the reaction Ru(cyclo[C(CHCH3)CHCHCHCH])(EtCp)* → Ru(EtCp)* + cyclo[C(CHCH3)CHCHCHCH]* on Ru(0001); optB88-vdW//rev-vdW-DF2 (remark: this method puts whole depositions too far uphill); reaction energy (each species adsorbed separately): -0.93 eV
otherwise clean Si(001)-2x1 strained in plane by +3.0%, reaction PH2* → PH* + H* (decomposition of an adsorbed fragment; the group's H moves to a surface Si atom that is two bonds from its site, and its P atom bonds to a surface Si atom that is two bonds from its site) at the two atoms of one dimer (Si-PH2 and Si-H), 2.51 nm² surface cell; HSE06-D3(BJ)//r2SCAN+rVV10 (remark: not checked against measurements; a bare dimer is flat rather than buckled in some state; a structure isn't fully relaxed; its electronic state is in doubt; on this stretched face a flat dimer may be lower); reaction energy: -0.25 eV
clean Mo(110), reaction Ru(tmm)(CO)3 → C7H5O3Ru* + H* (by C-H scission; Ru(tmm)(CO)3 = tricarbonyl(trimethylenemethane)ruthenium) at a full inhibitor layer of (dimethylamino)trimethylsilane (bound by SiMe3(NMe2) → SiC5H14N* + ½ H2; 2.0 per nm²), 1.54 nm² supercell; optB88-vdW//r2SCAN+rVV10 (remark: not checked against measurements); reaction energy (from the separated reactants to the adsorbed products): -1.18 eV
amorphous-phase SrTiO3, reaction Sr-O + H2O → Sr-OH + H-O of one molecule with one Sr-O bond, lowest of all such bonds tested; r2SCAN+rVV10 (remark: this method missed its lab check on reaction energies; a learned potential made the glass; the search is unsure in glasses with a metal; the attacked bond doesn't fully break); reaction energy (from the free gas and the empty glass, negative if favourable): -1.18 eV
a-SiO2 slab with 4.1 surface OH per nm², reaction O-H* + Mo(NtBu)2(NMe2)2 → O-Mo(NtBu)2(NMe2)* + HNMe2 (Mo(NtBu)2(NMe2)2 = bis(tert-butylimido)bis(dimethylamido)molybdenum) at a full inhibitor layer of acetic acid (bound by AcOH + OH* → C2H3O2* + H2O; 3.4 per nm²), less one molecule per cell,, 1.45 nm² supercell; r2SCAN+rVV10 (remark: not checked against measurements; one patch of a glass that a learned potential made; the slab has a lower form); reaction energy (from the separated reactants to the adsorbed products): -1.46 eV
amorphous-phase Si2N2O, reaction Si-N + HF → Si-F + H-N of one molecule with one Si-N bond, single typical site: bond length 1.75 Å, Si under attack with 4 N neighbors, departing N with 3 Si neighbors and angles to the bond of 109° and 121°; r2SCAN on r2SCAN+rVV10 geometries (remark: the same calculation in r2SCAN+rVV10 missed its lab check on reaction energies; a learned potential made the glass; the attacked bond doesn't fully break); reaction energy (from the free gas and the empty glass, negative if favourable): 0.32 eV
chlorine-passivated germanium (001) surface with 2×1 periodicity, reaction SiH3(g) + Cl* → SiH3Cl(g) (abstraction by a radical) at a surface Ge atom, 2.56 nm² surface cell; HSE06-D3(BJ)//r2SCAN+rVV10 with a ωB97M-V cluster correction (remark: not checked against measurements); reaction energy (from the separated reactants to the separated products): -1.18 eV; reaction energy (from the separated reactants to the adsorbed products, before desorption): -1.52 eV; desorption energy of the gaseous product: 0.34 eV
amorphous-phase HfO2, reaction Hf-O + H2 → Hf-H + H-O of one molecule with one Hf-O bond, at one representative 2 Å Hf–O bond, attacked Hf coordinated by 5 O, leaving O by 4 Hf at 102°, 108° and 123° to that bond; r2SCAN+rVV10 (remark: this method missed its lab check on reaction energies; a learned potential made the glass; other bonds change too; the search is unsure in glasses with a metal; the attacked bond doesn't fully break); reaction energy (from the free gas and the empty glass, negative if favourable): 1.54 eV
hydroxylated β-Ga2O3 substrate, (010) face, OH site density 5.8 nm^-2 (terminal) and 5.8 nm^-2 (bridging), reaction O-H* + O-Sn(NMe2)3* → (O)2Sn(NMe2)2* + HNMe2 (later ligand exchange; following O-H* + Sn(NMe2)4 → O-Sn(NMe2)3* + HNMe2; the grafted Sn is bonded to one O and one OH of the surface), 1.37 nm² surface cell; RPBE//r2SCAN+rVV10 (remark: not checked against measurements; the initial surface has a lower form); reaction energy (to the separated products): -0.34 eV; reaction energy (to the separated products, at the best site found): -1.52 eV; reaction energy (to the adsorbed products, before desorption): -0.69 eV
H-covered Ge(001)-2×1, with its top layer of Si, reaction H* + H* → H2(g) (recombinative desorption) at the two atoms of one dimer (Si-H and Si-H), 2.56 nm² surface cell; RPBE//r2SCAN+rVV10 (remark: not checked against measurements); reaction energy (to the separated products): 1.75 eV; reaction energy (to the adsorbed products, before desorption): 1.76 eV; desorption energy of the gaseous product: -0.01 eV
reaction RhCl(CO)2* + Si* → Rh(CO)2* + SiCl* on Si-terminated MnP-type RhSi(011) (axes b < a < c); r2SCAN+rVV10//rev-vdW-DF2 (remark: this method puts whole depositions too far uphill); reaction energy (each species adsorbed separately): -0.30 eV
elementary step *SiH2N(C(CH3)(NCH(CH3)2))(CH(CH3)2) → *iPr-amd + *SiH2 on CoSi(100) (Co/Si-terminated), iPr-amd: N,N'-diisopropylacetamidinate; r2SCAN+rVV10//rev-vdW-DF2 (remark: not checked against measurements; the slab's lower magnetic state isn't used); reaction energy (each species adsorbed separately): -0.49 eV
CHNH* dissociation into CH* and NH* on the Co/Si-terminated CoSi2(110) surface; r2SCAN+rVV10//rev-vdW-DF2 (remark: not checked against measurements); reaction energy (each species adsorbed separately): -0.83 eV
AlH(CH3)2F* + RuF4* → Ru(CH3)F4* + AlH(CH3)F* step on the (100) surface of RuAl with Al termination; RPBE//rev-vdW-DF2 (remark: this method puts whole depositions too far uphill); reaction energy (each species adsorbed separately): 0.08 eV
the reaction HMe-amd* → Me-amd* + H* on Al/Rh-terminated RhAl(110), HMe-amd: N,N'-dimethylacetamidine, Me-amd: N,N'-dimethylacetamidinate; r2SCAN+rVV10//rev-vdW-DF2 (remark: not checked against measurements); reaction energy (each species adsorbed separately): -0.56 eV
otherwise clean GaP(001)-2×4 with mixed dimers, reaction H* + H* → H2(g) (recombinative desorption) at the two atoms of one dimer (Ga-H and P-H), 2.36 nm² cell; HSE06-D3(BJ)//r2SCAN+rVV10 (remark: not checked against measurements; the surface rearranged as it relaxed); reaction energy (to the separated products): 0.61 eV; reaction energy (to the adsorbed products, before desorption): 0.53 eV; desorption energy of the gaseous product: 0.08 eV
AlN(0001) with θ(NH2) = 0.75 and θ(NH3) = 0.25 per top-layer Al atom, reaction N-H* + Ru(acac)2(CO)2 → N-Ru(acac)(CO)2* + Hacac (Ru(acac)2(CO)2 = bis(acetylacetonato)dicarbonylruthenium), 1.00 nm² supercell; HSE06-D3(BJ)//r2SCAN+rVV10 (remark: not checked against measurements; the polar slab has an unscreened field); reaction energy (from the separated reactants to the adsorbed products): 0.50 eV; reaction energy (from the separated reactants to the separated products): 0.85 eV; reaction energy (from the separated reactants to the separated products, with the surface annealed): -0.51 eV; desorption energy of the gaseous product: 0.35 eV
dissociation of adsorbed SiCl4 into adsorbed SiCl3 and Cl on Co(0001); r2SCAN+rVV10//rev-vdW-DF2 (remark: not checked against measurements); reaction energy (each species adsorbed separately): -1.92 eV
the reaction Ir(C2H4)Cl2* → IrCl2* + C2H4* on Ir(111); rev-vdW-DF2 (remark: this method puts whole depositions too far uphill; a bond is so stretched that an adsorbate may be little more than its pieces); reaction energy (each species adsorbed separately): -0.19 eV
the reaction CH3C(CH2)(CH3)NH2* → CH3C(CH2)2NH2* + H* on Mo/N-terminated β-Mo2N(001); r2SCAN+rVV10//rev-vdW-DF2 (remark: not checked against measurements); reaction energy (each species adsorbed separately): -0.34 eV
bridged organosilica glass (SiCOH) with 25% CH2 and 75% O bridges (simulated as Si32C16O48H32), reaction Si-O + H2 → Si-H + H-O of one molecule with one Si-O bond, on average for 3 bonds taken as representative; r2SCAN+rVV10 (remark: this method missed its lab check on reaction energies; the glass is a bond-switching model); reaction energy (from the free gas and the empty glass, negative if favourable): 1.78 eV
a-Ta2O5 slab with 4.7 surface OH per nm², reaction MoCl5 → MoCl4* + Cl* at a full inhibitor layer of acetylacetone (enol) (bound by Hacac + OH* → C5H7O2* + H2O; 3.1 per nm²), less one molecule per cell,, 1.27 nm² supercell; r2SCAN+rVV10 (remark: not checked against measurements; a product has no bond to the surface, and might desorb; one patch of a glass that a learned potential made; other bonds change too; the reference layer relaxed to a lower form; the slab has a lower form); reaction energy (from the separated reactants to the adsorbed products): -2.06 eV
the reaction WOCl3* → WOCl2* + Cl* on W(110); rev-vdW-DF2 (remark: this method puts whole depositions too far uphill); reaction energy (each species adsorbed separately): -0.37 eV
Cu2O(100) with 5.6 bridging OH per nm² (a model of copper's native oxide), reaction [C2H3O2]* + Ru(EtCp)2 → EtCp* + [C2H3O2]Ru(EtCp)* (Ru(EtCp)2 = bis(ethylcyclopentadienyl)ruthenium) at a full inhibitor layer of acetic acid (bound by AcOH + OH* → C2H3O2* + H2O; 5.6 per nm²), less one molecule per cell,, 1.43 nm² cell; r2SCAN+rVV10 (remark: not checked against measurements); reaction energy (from the separated reactants to the adsorbed products): 1.89 eV